{"compound": "monoclinic zirconium tantalum titanium silicide ZrTa₂TiSi₂", "space_group": "Cm", "method": "GGA-PBEsol", "remark": "without LO-TO splitting", "maximum zone-center phonon frequency (no LO-TO splitting) [cm-1]": 421}
{"compound": "cubic manganese ruthenium silicide Mn₂RuSi", "space_group": "F-43m", "method": "GGA-PBEsol", "remark": "doubtful", "V/N [Å^3/atom]": 12}
{"compound": "TiTaMo2Ge2", "space_group": "P4mm", "method": "HSE06", "remark": "doubtful: the cell is unstable against strain in DFT", "elastic constant C11 [GPa]": 201.9, "elastic constant C12 [GPa]": 266.5, "elastic constant C13 [GPa]": 125.8, "elastic constant C33 [GPa]": 399.0, "elastic constant C44 [GPa]": 69.62}
{"compound": "hexagonal tantalum niobium nitride TaNb₅N₆", "space_group": "P-62m", "method": "PET-OMat-S (machine-learned potential)", "lowest ω_opt(Γ) (< 0 if imaginary) [cm-1]": 167.1}